Computed values

r²SCAN gives hexagonal Y3PdNiCuSi3 [P-6] (under biaxial strain of -2.4% in the (0001) plane) a calculated electronic band gap of 0.0 eV.